{"compound": "zinc-blende InP", "space_group": "F-43m", "system": "vacancy of In next to interstitial H, charge -1, spin 1/2, about Cs symmetry, nucleus: In with 4 P at 2.53 to 2.59 Å, 6.41 Å from the atom with the most spin, mean of 2 alike", "method": "r2SCAN on HSE06 geometries", "remark": "the isotropic part lacks core polarization; in a test radical the isotropic part was over 25% off the all-electron value", "isotropic ¹¹⁵In hyperfine coupling a [MHz]": 34.2, "axial ¹¹⁵In hyperfine coupling b (A∥ = a + 2b) [MHz]": 4.28}
{"compound": "rutile TiO2", "space_group": "P42/mnm", "system": "Mo on Ti's site, charge +1, spin 1/2, about Cs symmetry, nucleus: Ti with 6 O at 1.94 to 2.01 Å, 3.6 Å from the atom with the most spin, mean of 2 alike", "method": "r2SCAN on HSE06 geometries", "remark": "its structure isn't quite that of the measured centre", "net spin on the atom (in its Voronoi cell) [electrons]": 0.017}
{"compound": "GaN", "system": "calcium-scandium pair (Ca_Ga–Sc_Ga), charge +1, spin 1, about Cs symmetry, nucleus: Ca with 5 N at 2.20 to 2.92 Å, part of the defect, 2.25 Å from the atom with the most spin", "method": "r2SCAN on HSE06 geometries", "remark": "the isotropic part lacks core polarization", "isotropic ⁴³Ca hyperfine coupling a [MHz]": -4.97, "axial ⁴³Ca hyperfine coupling b (A∥ = a + 2b) [MHz]": -2.74}
{"compound": "SiH3CH3(ads) → SiH2CH3(ads) + H(ads) on Si-terminated tetragonal MoSi2(112), CH3-precovered at 6.5 nm⁻²", "system": "slab area 1.24 × 10⁻¹⁴ cm² per cell", "method": "harmonic transition-state theory on r2SCAN+rVV10//rev-vdW-DF2", "remark": "the same calculation in rev-vdW-DF2 missed its lab check on clean surfaces' barriers; the layer has a lower arrangement that the search missed; the barrier may be far too high, as the path may not begin at the reactant's lowest pose; the surface itself rearranges; counts from the reactant's rearranged layer; the top may be too high, as its layer is in a higher form than the reactant's; may include a further rebuilding of the surface; the barrier may be far too high, as the top wasn't joined to the reactant; no saddle, as the path falls straight to the products", "log10 of the reaction probability per collision from the gas (300 °C, if the layer doesn't block it)": -8.4}
{"compound": "baddeleyite-type HfO2", "system": "niobium-scandium pair (Nb_Hf–Sc_Hf), charge +1, spin 1/2, about C1 symmetry, nucleus: O with 2 Hf at 2.04 Å and 1 Sc at 2.13 Å, 2.71 Å from the atom with the most spin", "method": "DD-PBE0 on HSE06 geometries", "isotropic ¹⁷O hyperfine coupling a [MHz]": -6.97, "axial ¹⁷O hyperfine coupling b (A∥ = a + 2b) [MHz]": -8.91, "quadrupole coupling eQVzz/h of ¹⁷O [MHz]": 1.02, "net spin on the atom (in its Voronoi cell) [electrons]": 0.051}
{"compound": "the reaction Si3H8* → SiH3SiH2* + SiH3* on Si-terminated CoSi2(111) precovered with 5.4 Co per nm²", "system": "1.12 nm² cell", "method": "RPBE//rev-vdW-DF2", "remark": "the program warned about an electronic state; the path may rise further; only an estimate, as no saddle converged", "reverse activation barrier from the separately adsorbed products [eV]": 2.68, "energy of the transition state relative to the gas-phase reactant [eV]": -1.38}
{"compound": "hydroxylated wurtzite ZnO(10-10), with 3.0 terminal OH, 3.0 bridging OH and 3.0 H2O per nm² of surface", "system": "N atom (in C8H24N4Ta; bonded to 2 C and Ta; one of 4 alike) of the adsorbed product of the step O-H* + Ta(NMe2)5 → O-Ta(NMe2)4* + HNMe2, coverage = 0.75/nm2", "method": "PBEsol ΔSCF on r2SCAN+rVV10 geometries", "remark": "not checked against measurements; the product may have lower forms", "core-level N 1s binding-energy shift (relative to N bonded to 2 C and Ta in gaseous Ta(NMe2)5, a mean over 5 such atoms) [eV]": -0.73}
{"compound": "amorphous oxide with a metal composition of In:Ga:Zn = 1:3:6", "system": "Zn atom (bonded to 4 O; 2.35 Å from the defect) at interstitial H (charge -1; as a hydroxyl; nearest metals Zn at 2.3 Å, Zn at 2.5 Å, Ga at 2.6 Å, Ga at 2.6 Å and Zn at 2.7 Å)", "method": "LAK on r2SCAN geometries", "remark": "such values missed their lab check; a learned potential made the glass; it may ionize in a larger cell; metals trap two of the electrons, and in HSE06 such forms are almost never as stable as charge +1", "quadrupole coupling C_Q of ⁶⁷Zn [MHz]": 27.2}
{"compound": "added nitrogen atom in amorphous Ru70Ta30", "system": "in one cell, at the most stable site, with nearby atoms Ru 2.03, Ta 2.06, Ta 2.07, Ta 2.17, Ru 2.24 Å away, without zero-point energy", "method": "DFT-r2SCAN", "remark": "not checked against measurements; a learned potential made the glass", "solution energy at the most stable site (per atom, from N2 gas) [eV]": -1.49}
{"compound": "amorphous oxide of In and Ga in the atomic ratio 1:5", "system": "O atom (bonded to 3 Ga; 3.22 Å from the defect) at an O vacancy holding one H (charge +1; as H on metal; the missing O was bonded to 3 Ga; nearest metals Ga at 1.8 Å, Ga at 2.0 Å, Ga at 2.1 Å, Ga at 3.1 Å and Ga at 3.6 Å)", "method": "HSE06 on r2SCAN geometries", "remark": "such values missed their lab check; a learned potential made the glass", "quadrupole coupling C_Q of ¹⁷O [MHz]": 6.17}
{"compound": "amorphous oxide with a metal composition of In:Ga:Zn = 2:3:1", "system": "O atom (bonded to 1 In and 2 Ga; 2.86 Å from the defect) at interstitial H (charge -1; as H on metal; nearest metals Ga at 1.9 Å, In at 1.9 Å, Ga at 3.0 Å, Ga at 3.2 Å and Ga at 3.3 Å)", "method": "DFT-r2SCAN", "remark": "not checked against measurements; a learned potential made the glass; usually not the lowest form at this charge; without the cell's charged background, about 0.2 eV higher per unit of positive charge; with the core hole its sign may differ", "initial-state O 1s binding-energy shift (relative to its element's mean in the defect-free film) [eV]": 0.32, "initial-state O 1s binding-energy shift (relative to the same atom without the defect) [eV]": 0.01}
{"compound": "reactant complex of the gas-phase ligand exchange Ir(EtCp)(CO)2 + Al(CH3)3 → Ir(CH3)(CO)2 + Al(EtCp)(CH3)2", "system": "singlet spin state", "method": "PBE0-D3(BJ)//ωB97X-D3(BJ)", "remark": "not checked against measurements", "enthalpy at 298 K relative to the separated reactants [kJ/mol]": -67.0}